Computed values

Calculations on Sb_5/β-Si3N4(0001) (bare surface) (unreacted on the surface) with r²SCAN+rVV10 (remark: this method missed its lab check; the surface is metastable, as it has a lower form) yield a relative energy of the upright or heaped isomer with respect to the flat-lying isomer of 0.70 eV.
Calculations on a 4-atom Rh cluster on bare hexagonal La2O3(0001) (unreacted with the surface) with r²SCAN+rVV10 (remark: this method missed its lab check) yield a relative energy of the upright or heaped isomer with respect to the flat-lying isomer of -0.17 eV.
Calculations on Re_4 cluster on the bare (0001) surface of θ-TaN with Ta as the outermost layer (unreacted on the surface) with PBEsol (remark: the same calculation in r2SCAN+rVV10 missed its lab check) yield a relative energy of the upright or heaped isomer with respect to the flat-lying isomer of 2.37 eV.
Calculations on a 4-atom W cluster on bare IrO2(110) (unreacted with the surface) with r²SCAN+rVV10 (remark: this method missed its lab check; may include a change of the surface itself; a larger cell may hold a lower, longer shape; rests on an intact structure that is metastable against reacting with the surface; the thin slab distorts) yield a relative energy of the upright or heaped isomer with respect to the flat-lying isomer of 0.00 eV.